When Cs3Mg2H7 (I4/mmm) is calculated with r²SCAN, the minimum magnesium–hydrogen bond distance d_min is 1.94 Å and the minimum cesium–hydrogen bond distance d_min is 3.02 Å. We ran r²SCAN on Ba₅I₂O₁₂ (Pnma, #62) and found that its convex hull distance ΔE_hull is 0.0 meV per atom, its atomization energy per atom is 4.53 eV/atom, its ρ is 6.04 g/cm^3 and its SOC-corrected formation energy is -2.061 eV/atom. In experiments on Ba5I2O12 (phase not stated), the formation enthalpy is -944.7 kcal/mol (298 K). We ran r²SCAN on CaYCuSi₃ (Fmmm, #69) and found that its average atomic basin volume of calcium from Bader analysis is 13.4 Å^3, its average atomic basin volume of yttrium from Bader analysis is 16.1 Å^3, its average atomic basin volume of copper from Bader analysis is 18.4 Å^3 and its average atomic basin volume of silicon from Bader analysis is 22.7 Å^3. When Ca₂RhPt₃Ga₄ (P4̄m2, #115) is calculated with r²SCAN, the Im ε_inter at ħω = 0.5 eV is 71, the Im ε_inter at ħω = 0.75 eV is 68, the Im ε_inter at ħω = 1 eV is 40, the Im ε_inter at ħω = 1.25 eV is 26, the Im ε_inter at ħω = 1.5 eV is 27 and the Im ε_inter at ħω = 2 eV is 18.